DFT results

According to MACE-MPA-0 (machine-learned potential), VTiSi₄ [No. 22] (under biaxial strain of +3% in the (001) plane) has a ΔE vs. the undeformed cell of 19.91 meV atom⁻¹ and a mean in-plane normal stress in the tension-positive convention of 7.472 GPa. At the Stillinger-Weber (force field) level, Cd₅Zn₂Se₇ [No. 160] (under biaxial strain of +1.5% in the (0001) plane) shows a ΔE vs. the undeformed cell of 4.420 meV atom⁻¹ and a mean in-plane normal stress in the tension-positive convention of 1.776 GPa. According to SevenNet-l3i5 (machine-learned potential), Cu5AuSn2 [Amm2] (-0.75% biaxial strain in the (001) plane) has a ΔE vs. the undeformed cell of 0.341 meV atom⁻¹ and a mean in-plane normal stress in the tension-positive convention of -0.463 GPa. According to TM, PdSe2 [Pa-3] (+2% uniaxial strain along [010], other dimensions held) has a ΔE vs. the undeformed cell of 2.420 meV atom⁻¹ and a uniaxial stress (+ tensile, − compressive) of 2.044 GPa. At the PET-OMat-S (machine-learned potential) level, BaTiSe3 [P3m1] (+4.5% shear strain between [0001] and [11-20]) shows a ΔE vs. the undeformed cell of 4.382 meV atom⁻¹ and a shearing stress (τ) of 1.143 GPa. According to MEAM (force field), Cr3FeCo4 [I4/mmm] (-1.5% biaxial strain in the (001) plane) has a ΔE vs. the undeformed cell of 1.832 meV atom⁻¹ and a mean in-plane normal stress in the tension-positive convention of -1.879 GPa. At the r²SCAN level, SrHOF [No. 186] (under +1.5% shear between [11̄00] and [112̄0]) shows a ΔE vs. the undeformed cell of 0.183 meV atom⁻¹ and a shearing stress (τ) of 0.300 GPa. At the SevenNet-l3i5+D3(BJ) (machine-learned potential) level, Cu₂ZnGeS₂Te₂ [No. 5] (under biaxial strain of +2.4% in the (001) plane) shows a ΔE vs. the undeformed cell of 6.168 meV atom⁻¹ and a mean in-plane normal stress in the tension-positive convention of 1.830 GPa. According to PET-OMAD-S (machine-learned potential), BaTl₂O₄ [No. 63] (under uniaxial strain of +1.5% in the [001] direction) has a ΔE vs. the undeformed cell of 1.001 meV atom⁻¹ and a uniaxial stress (+ tensile, − compressive) of 1.356 GPa. According to PBEsol, In5P4Sb [I-4m2] (+1.5% uniaxial strain along [001]) has a ΔE vs. the undeformed cell of 0.963 meV atom⁻¹ and a uniaxial stress (+ tensile, − compressive) of 0.776 GPa. According to PET-OMat-S (machine-learned potential), Ga2AlAs3 [I-4m2] (-2.4% biaxial strain in the (001) plane) has a ΔE vs. the undeformed cell of 9.145 meV atom⁻¹ and a mean in-plane normal stress in the tension-positive convention of -2.666 GPa. According to PET-OMat-S (machine-learned potential), Ge3SnSe2Te2 [P4mm] (+1.6% uniaxial strain along [110]) has a ΔE vs. the undeformed cell of 2.221 meV atom⁻¹ and a uniaxial stress (+ tensile, − compressive) of 1.650 GPa. At the BEEF-vdW level, Mo3S4 [R-3] (-0.75% uniaxial strain along [1-100]) shows a ΔE vs. the undeformed cell of 0.300 meV atom⁻¹ and a uniaxial stress (+ tensile, − compressive) of -0.525 GPa. According to PET-OMat-S (machine-learned potential), MnB₄ (manganese tetraboride) [No. 71] (biaxially strained by +2.4% in the (100) plane, cell otherwise fixed) has a ΔE vs. the undeformed cell of 19.07 meV atom⁻¹ and a mean in-plane normal stress in the tension-positive convention of 16.29 GPa. At the MACE-MPA-0 (machine-learned potential) level, LiBa₄Bi₃O₁₂ [No. 229] (under uniaxial strain of -2% in the [111] direction) shows a ΔE vs. the undeformed cell of 2.550 meV atom⁻¹ and a uniaxial stress (+ tensile, − compressive) of -2.594 GPa. At the LDA level, Au₂SnSb₂ [No. 166] (under biaxial strain of -1.5% in the (0001) plane) (remark: doubtful) shows a ΔE vs. the undeformed cell of 1.408 meV atom⁻¹. At the non-SCC DFTB (tight binding) level, SiO₂ (silica) [No. 1] (under uniaxial strain of +1% in the [100] direction) shows a ΔE vs. the undeformed cell of 0.546 meV atom⁻¹ and a uniaxial stress (+ tensile, − compressive) of 1.087 GPa. According to PBEsol, ordered In₀.₂Ga₀.₄Al₀.₄P [No. 119] (under biaxial strain of -1.5% in the (001) plane) has a ΔE vs. the undeformed cell of 3.871 meV atom⁻¹ and a mean in-plane normal stress in the tension-positive convention of -1.924 GPa. According to PBEsol, a two-dimensional structure of B₂NSb (biaxially strained in plane by +1.5%) has a ΔE vs. the undeformed cell of 4.600 meV atom⁻¹ and an average in-plane stress (tensile positive) of 1.495 N/m. At the Stillinger-Weber (force field) level, ordered HgS₀.₆Se₀.₄ [No. 8] (under uniaxial strain of +2.4% in the [010] direction) shows a ΔE vs. the undeformed cell of 2.833 meV atom⁻¹ and a uniaxial stress (+ tensile, − compressive) of 1.441 GPa. According to r2SCAN+D3(BJ), Ga₄SnSb₂Te [No. 42] (under biaxial strain of +0.8% in the (001) plane) has a ΔE vs. the undeformed cell of 0.965 meV atom⁻¹ and a mean in-plane normal stress in the tension-positive convention of 0.638 GPa. According to rigid-ion Morse (force field), BaAl₂ZrO₆ [No. 14] (under biaxial strain of +1.2% in the (001) plane) has a ΔE vs. the undeformed cell of 1.946 meV atom⁻¹ and a mean in-plane normal stress in the tension-positive convention of 1.960 GPa. At the GFN1-xTB (tight binding) level, In₂Ga₂BAs₅ [No. 160] (under biaxial strain of -4.5% in the (0001) plane) shows a ΔE vs. the undeformed cell of 32.61 meV atom⁻¹ and a mean in-plane normal stress in the tension-positive convention of -5.360 GPa. At the PET-OMat-S (machine-learned potential) level, FeTi₂S₄ [No. 216] (under biaxial strain of +1.5% in the (111) plane) shows a ΔE vs. the undeformed cell of 3.114 meV atom⁻¹ and a mean in-plane normal stress in the tension-positive convention of 1.810 GPa.